Computed values

When the Zr-Co-Bi compound Zr$_{6}$CoBi$_{2}$ [P$\bar{6}$2m, hexagonal] is calculated with r2SCAN, the E$_{form}$ is -0.4 eV/atom.